compound	symmetry	system	method	remark	result	experimental value
CaMnB4	#123	-	r²SCAN	-	maximum local moment m_max 2.76 μB; μ_0M_s 0.00 T; absolute DOS spin polarization at E_F 0.00 %; ferromagnetic stabilization energy relative to the lowest competing magnetic order -110 meV per magnetic atom	-
Sr4Sb2Se	#122	carriers: both	HSE06 with spin-orbit coupling where it matters	-	electron band mass 0.35 m0	-
Ti3NbN4	#164	-	r²SCAN	-	formation energy per atom -1.80 eV per atom	-
CuMg(SO4)2	#14	-	r²SCAN+U	-	net spin moment 0.00 Bohr magnetons per atom	-
TiV4C4	C2/m	-	GGA-PBEsol	-	B_0 240 GPa	-
Cs2BaSb	#216	-	r²SCAN, from the optical spectrum	-	free-carrier plasma energy 3.34 eV	-
Pt4ZnSi3	#31	-	GGA-PBEsol	-	B_0 191 GPa	-
PtSnTe	#29	(010) surface plane	r²SCAN+rVV10	-	WF 5.03 eV	-
CuSbSe	Pbcn	-	r²SCAN+rVV10	-	net spin moment 0.00 Bohr magnetons per atom	-
Ta2SiTe4	#2	-	r²SCAN+rVV10	-	G-modulus 28 GPa; Young's modulus of elasticity 70 GPa	-
SrPd3Ag2	#191	-	r²SCAN	-	B_0 100 GPa	-
Cs3CuSiTe3Se	#8	-	r²SCAN	-	B_0 14 GPa	-
Ac3ThBi4	Pm-3m	-	isotropic Eliashberg theory in r²SCAN	-	superconducting critical temperature T_c (isotropic Migdal–Eliashberg, r2SCAN) 0.0 K	-
FeOsO4	I41md	-	r²SCAN+U	-	maximum local moment m_max 3.90 μB; μ_0M_s 0.00 T; ferromagnetic stabilization energy relative to the lowest competing magnetic order -84 meV per magnetic atom	-
CoNi8	#139	-	r²SCAN	-	maximum local moment m_max 2.07 μB; μ_0M_s 0.96 T; absolute DOS spin polarization at E_F 68 %; ferromagnetic stabilization energy relative to the lowest competing magnetic order 70 meV per magnetic atom	-
LiIn2S4	#227	(100) surface plane	r²SCAN+rVV10	-	surface formation energy 0.28 J m⁻²	-
RbSn2P2	#166	(01-15) surface plane	r²SCAN	-	surface formation energy 0.38 J m⁻²	-
FeAl2TiN4	#156	-	r²SCAN	-	volume per atom 10.3 Å³ per atom	-
Y6BeI12	P-1	-	HSE06	-	theoretical direct gap E_g^dir 0.68 eV	-
La2Si2As2P3H	P21	-	r²SCAN	-	formation energy per atom -0.84 eV per atom	-
CaTa2O4	#35	temperature: 300	r²SCAN	-	max. principal κ_L (300 K, BTE, r2SCAN) 46.42 W m-1 K-1; isotope-pure κ_ph at room temperature, averaged over directions (BTE, r2SCAN) 34.63 W m-1 K-1; proportion of heat-carrying phonon scattering due to four-phonon interactions in an r2SCAN BTE calculation at room temperature 3.1 %; phonon mean free path at 50% cumulative lattice thermal conductivity at room temperature (BTE, r2SCAN) 101.6 nm; BTE-calculated LTC along the a axis at room temperature using r2SCAN 10.94 W m-1 K-1; κ_ph(300 K) parallel to b from the Peierls–Boltzmann equation at the r²SCAN level 46.42 W m-1 K-1	-
CrB-type SrGe	-	-	r²SCAN+rVV10	-	formation energy per atom -0.74 eV per atom	-
SrOs2Be2	#139	-	SCAN	-	volume per atom 16.7 Å³ per atom	-
IrPtP4	Pbca	-	r²SCAN	-	volume per atom 15.4 Å³ per atom	-
SnO	#64	-	the Bethe-Salpeter equation for an X-ray absorption spectrum (on r²SCAN's bands)	-	Bethe–Salpeter O 1s photoabsorption cross section at the lowest-energy peak 1.90 Mb	-
ZrMo2N4	Cc	(22-1) surface	r²SCAN	may be polar	surface formation energy 2.64 J m⁻²	-
HfAs2O7	#14	-	HSE06	-	net spin moment 0.00 Bohr magnetons per atom	-
Zr8Tc	#155	-	r²SCAN	-	density 6.90 g cm⁻³; signed distance to the hull of all other phases (positive above) 129 meV per atom; cohesive energy 5.72 eV per atom; Fermi-level density of states 1.29 per eV per atom	-
CdSnP2	P-4m2	-	HSE06	-	formation energy per atom -0.14 eV per atom	CdSnP2 (I-42d): formation enthalpy -89.8 kJ/mol
half-Heusler NbIrGe	F-43m	-	r²SCAN+rVV10	-	net spin moment 0.00 Bohr magnetons per atom	-
Be3PoTe2	#156	-	r²SCAN+rVV10	-	volume per atom 23.3 Å³ per atom	-
TiMoC2	#194	spin-orbit: if heavy	r²SCAN	-	electrical resistivity of a square nanowire 8 nm wide at room temperature (r2SCAN, with any SOC correction) 81.7 μΩ cm	-